Calculated properties

With PBE0-D3(BJ)//ωB97X-D3(BJ), we obtain for the gas-phase dissociation CuMe → Cu + CH3 (remark: not checked against measurements) an energy required to break the bond at T = 0 K of 2.30 eV.
With CCSD(T)//ωB97X-D3(BJ), we obtain for the gas-phase dissociation TaOI → TaO + I (remark: not checked against measurements; includes a large, rough spin-orbit shift; a ground state's spin is unsure) an energy required to break the bond at T = 0 K of 2.72 eV.
With CCSD(T)//ωB97X-D3(BJ), we obtain for the gas-phase dissociation Rh(CO)(CNMe) → Rh(CO) + CNMe (CNMe: methyl isocyanide) (remark: not checked against measurements) an energy required to break the bond at T = 0 K of 1.85 eV.
With PBE0-D3(BJ)//ωB97X-D3(BJ), we obtain for the gas-phase dissociation RuCpEt(CO) → RuCpEt + CO (remark: not checked against measurements) an energy required to break the bond at T = 0 K of 2.39 eV.
With PBE0-D3(BJ)//ωB97X-D3(BJ), we obtain for the gas-phase dissociation Ti(OEt)2 → Ti(OEt) + OEt (remark: not checked against measurements; a ground state's spin is unsure; a structure keeps a stray imaginary mode) an energy required to break the bond at T = 0 K of 4.74 eV.
Calculations on I atom loss from gaseous RuI2(CO) to form RuI(CO) with r²SCAN-D4//ωB97X-D3(BJ) (remark: not checked against measurements; a ground state's spin is unsure) yield an energy required to break the bond at T = 0 K of 2.71 eV.
Calculations on the gas-phase dissociation IrCp(CO)(NMe3) → IrCp(CO) + NMe3 with B2GP-PLYP-D3(BJ)//ωB97X-D3(BJ) (remark: not checked against measurements; a ground state's spin is unsure) yield an energy required to break the bond at T = 0 K of 2.02 eV.
With PBE0-D3(BJ)//ωB97X-D3(BJ), we obtain for the gas-phase dissociation RuI(CO)4 → RuI(CO)3 + CO (remark: not checked against measurements) an energy required to break the bond at T = 0 K of 1.25 eV.
Calculations on the gas-phase dissociation YCl2(OiPr) → YCl2 + OiPr with B2GP-PLYP-D3(BJ)//ωB97X-D3(BJ) (remark: not checked against measurements) yield an energy required to break the bond at T = 0 K of 5.14 eV.
Calculations on H atom loss from gaseous IrH2Cl to form IrHCl with r²SCAN-D4//ωB97X-D3(BJ) (remark: not checked against measurements) yield an energy required to break the bond at T = 0 K of 3.18 eV.
Calculations on the gas-phase dissociation Et2O → OEt + C2H5 (parent molecule: diethyl ether) with B2GP-PLYP-D3(BJ)//ωB97X-D3(BJ) (remark: not checked against measurements; a structure keeps a stray imaginary mode) yield an energy required to break the bond at T = 0 K of 3.50 eV.
With CCSD(T)//ωB97X-D3(BJ), we obtain for the gas-phase dissociation IrF3Cl → IrF2Cl + F (remark: not checked against measurements) an energy required to break the bond at T = 0 K of 3.41 eV.
Calculations on the gas-phase dissociation RuCp → Ru + Cp with ωB97M-V//ωB97X-D3(BJ) (remark: not checked against measurements; an atom's spin-orbit lowering may be too small) yield an energy required to break the bond at T = 0 K of 3.33 eV.
Calculations on the gas-phase dissociation AlMe2(tBu) → AlMe(tBu) + CH3 with ωB97M-V//ωB97X-D3(BJ) (remark: not checked against measurements) yield an energy required to break the bond at T = 0 K of 3.61 eV.
Calculations on the gas-phase dissociation InMe2(SiMe3) → InMe2 + SiMe3 with ωB97M-V//ωB97X-D3(BJ) (remark: not checked against measurements) yield an energy required to break the bond at T = 0 K of 2.71 eV.
With B2GP-PLYP-D3(BJ)//ωB97X-D3(BJ), we obtain for the gas-phase dissociation Mo(NtBu)2F2 → Mo(NtBu)F2 + NtBu (remark: not checked against measurements) an energy required to break the bond at T = 0 K of 5.18 eV.